Computed values

We ran PBEsol on Ti3Ag5 (Amm2) and found that its K$_0$ is 124 GPa.
When ordered Ta$_3$Se$_{0.5}$S$_{0.5}$ (Pm$\bar{3}$, #200) is calculated with LDA, the density of states within about 0.4 eV of the Fermi energy is 0.505 states/eV per atom.
We ran PBEsol on GaAlPAs (R3m, #160) (remark: without LO-TO splitting) and found that its maximum zone-center phonon frequency (no LO-TO splitting) is 423 cm⁻¹.
When ZrMoSi (Pnma, #62) is calculated with PBEsol, the V/N is 16.5 Å³ per atom.
We ran PBEsol on YInSe$_3$ (Pnma, #62) and found that its directional harmonic mean hole mass ⟨1/m$_h$*⟩⁻¹ is 0.355 m_0.
We ran HSE06 on MgZn$_2$In$_2$O$_6$ (R3m, #160) ((11$\bar{2}$0) in-plane biaxial strain of +2%) and found that its calculated E$_g$^dir is 2.556 eV.
When Y$_3$C$_2$ (P$\bar{3}$m1, #164) is calculated with r²SCAN (remark: doubtful), the resistivity ρ at 300 K is 39.9 μΩ·cm.
When Ra2YMoO6 (Fm-3m) is calculated with PET-MAD-S 1.6 (machine-learned potential), the V/N is 15.4 Å³ per atom.
We ran rVV10 on montroydite (HgO) (Pnma) (+2.25% shear strain between [100] and [001]) (remark: without LO-TO splitting) and found that its maximum zone-center phonon frequency (no LO-TO splitting) is 534 cm⁻¹.
When Ti$_2$Ni$_3$ (C2/m, #12) (same cell size and shape as Ti$_2$Pt$_3$) is calculated with r²SCAN (remark: without LO-TO splitting), the maximum zone-center phonon frequency (no LO-TO splitting) is 208 cm⁻¹.
When SrLiAuGeS$_2$Se$_2$ (P1, #1) is calculated with HISS, the directional harmonic mean hole mass ⟨1/m$_h$*⟩⁻¹ is 0.480 m_0, the Hill-averaged shear modulus G$_H$ is 16.02 GPa, the Young's modulus (Voigt–Reuss–Hill average) is 41.47 GPa, the largest normal-mode wavenumber at the simulation cell's Brillouin-zone center is 429.0 cm⁻¹, the Hill-averaged Poisson ratio is 0.294 and the polycrystalline P-wave velocity is 3.285 km s⁻¹.
When AgSb$_3$ (P4/mmm, #123) is calculated with SG4, the V/N is 23.8 Å³ per atom.